the gas-phase abstraction NbBr5 + H → NbBr4 + HBr by ωB97X-D3(BJ) → Hirshfeld charge on the Nb in the first product 0.55 e, H-Br distance (new bond in the second product) 1.42 Å, H-Br Mayer bond order (new bond in the second product) 0.99
the gas-phase abstraction NbBr5 + CH3 → NbBr4 + CH3Br by ωB97X-D3(BJ) → Hirshfeld charge on the Nb in the first product 0.55 e, C-Br distance (new bond in the second product) 1.93 Å, C-Br Mayer bond order (new bond in the second product) 1.00, Hirshfeld charge on the C in the second product -0.10 e